Calculated properties

C on O's site next to La on Zr's site in monoclinic ZrO2 [P21/c] (charge 0, spin 1/2, on the O site with 4 Zr at a mean 2.21 Å, about C1 symmetry, nucleus: O with 4 Zr at 2.20 to 2.24 Å, 2.72 Å from the atom with the most spin) was studied in r2SCAN on HSE06 geometries, where its oxygen-17 quadrupole coupling constant (QCC) equals 0.67 MHz and its integrated spin magnetization in the atom's Voronoi volume equals 0.013 electrons. Within r2SCAN on HSE06 geometries, a hafnium–copper defect pair (Hf(Si)–Cu(i)) in α-quartz SiO2 (charge 0, spin 1/2, about C1 symmetry, nucleus: O with 2 Si at 1.63 to 1.64 Å and 1 Cu at 2.17 Å, 2.17 Å from the atom with the most spin) (remark: this charge is never the stable one) is found to have an oxygen-17 quadrupole coupling constant (QCC) of -4.90 MHz and an integrated spin magnetization in the atom's Voronoi volume of 0.020 electrons. Substitutional titanium on the yttrium site (Ti(Y)) in bixbyite Y2O3 (charge +2, spin 1/2, on the Y site with 6 O at a mean 2.28 Å, about C1 symmetry, nucleus: O with 4 Y at 2.21 to 2.38 Å, 2.75 Å from the atom with the most spin) was studied in PBEsol on HSE06 geometries (remark: the sign means little, as η is near 1), where its oxygen-17 quadrupole coupling constant (QCC) equals -2.03 MHz. Within r2SCAN on HSE06 geometries, a nitrogen–scandium defect pair (N(O)–Sc(Hf)) in HfZrO4 [Pc] (polar orthorhombic phase, Hf and Zr in alternate (001) planes, charge +1, spin 1/2, on the O site with 2 Hf and 1 Zr at a mean 2.11 Å, about C1 symmetry, nucleus: O with 2 Zr at 2.04 to 2.15 Å and 1 Hf at 2.09 Å, 2.58 Å from the atom with the most spin) is found to have an oxygen-17 quadrupole coupling constant (QCC) of 1.57 MHz and an integrated spin magnetization in the atom's Voronoi volume of 0.033 electrons. A nitrogen–strontium defect pair (N(O)–Sr(Hf)) in HfO2 [Pca21] (charge 0, spin 1/2, on the O site with 3 Hf at a mean 2.10 Å, about C1 symmetry, nucleus: O with 3 Hf at 2.06 to 2.15 Å, 2.65 Å from the atom with the most spin) was studied in r2SCAN on HSE06 geometries (remark: the electron may be partly the host's own), where its oxygen-17 quadrupole coupling constant (QCC) equals 2.30 MHz and its integrated spin magnetization in the atom's Voronoi volume equals 0.035 electrons. Within r2SCAN on HSE06 geometries, Mn on Hf's site in HfSiO4 [I41/amd] (charge +1, spin 2, about Cs symmetry, nucleus: O with 1 Si at 1.57 Å and 1 Hf at 2.07 Å, 2.74 Å from the atom with the most spin) (remark: the ground state is unsure) is found to have an oxygen-17 quadrupole coupling constant (QCC) of 3.45 MHz and an integrated spin magnetization in the atom's Voronoi volume of 0.159 electrons. Substitutional cobalt on the titanium site (Co(Ti)) in rutile (TiO2) (charge +1, spin 1, about C1 symmetry, nucleus: O with 3 Ti at 1.90 to 2.02 Å, 2.83 Å from the atom with the most spin) was studied in r2SCAN on HSE06 geometries (remark: this charge is never the stable one; the sign means little, as η is near 1), where its oxygen-17 quadrupole coupling constant (QCC) equals 1.35 MHz. Interstitial H next to interstitial H in theta-Al2O3 [C2/m] (charge +1, spin 1/2, about C1 symmetry, nucleus: O with 4 Al at 1.82 to 2.00 Å, 2.25 Å from the atom with the most spin) was studied in r2SCAN on HSE06 geometries (remark: this charge is never the stable one), where its oxygen-17 quadrupole coupling constant (QCC) equals -0.81 MHz and its integrated spin magnetization in the atom's Voronoi volume equals 0.029 electrons.